DFT results

1. α-cristobalite SiO2(101) with 4.9 single silanols per nm², reaction Si-O-H* + Zr(NMe2)4 → Si-O-Zr(NMe2)3* + HNMe2 (next cycle's ligand exchange; following O-H* + SiCl4 → O-SiCl3* + HCl and then O-SiCl3* + H2O → O-SiCl2(OH)* + HCl and then O-SiCl2(OH)* + H2O → O-SiCl(OH)2* + HCl and then O-SiCl(OH)2* + H2O → O-Si(OH)3* + HCl; the grafted Si is bonded to one O of the surface), 1.63 nm² cell: HSE06-D3(BJ)//r²SCAN+rVV10 with a ωB97M-V cluster correction (remark: not checked against measurements) reactant adsorption energy (negative if bound) -1.54 eV, reaction energy after byproduct desorption, relative to the separated reactants -1.48 eV, pre-desorption reaction energy E<sub>rxn</sub> (vs. separated reactants) -2.21 eV, E<sub>des</sub> of the gas-phase product 0.73 eV